CH₃C(CH₂)N on the (0001) surface of cobalt by rev-vdW-DF2 -> nearest surface Co distance from adsorbate C 2.01 Å, nearest surface Co distance from adsorbate N 1.88 Å, d_max(C-H) within the adsorbate 1.14 Å, d_max(C-C) within the adsorbate 1.50 Å, d_C–N of the adsorbed species 1.36 Å